First-principles data

Q: What does vdW-DF2 give for Sn$_4$NO in I4$_1$md, No. 109?
A: The theoretical E$_g$ is 0.00 eV.

Q: What does GGA-PBEsol give for Ca$_2$Au$_2$Cu$_3$ in C2/m, No. 12 (uniaxial strain ε = +2.4% along [001])?
A: The density of states within about 0.2 eV of the Fermi energy is 0.319 states/eV per atom, the strain energy per atom is 2.039 meV/atom and the longitudinal stress in uniaxial tension (+) or compression (−) is 1.500 GPa.

Task: estimate the LAK result for TaC in P-62m.
Answer: theoretical E$_g$ 0.00 eV

Q: What does HSE give for barium nickelate in P6$_3$mc, No. 186 (biaxially strained by -1% in the (10$\bar{1}$0) plane)?
A: The theoretical E$_g$ is 3.01 eV.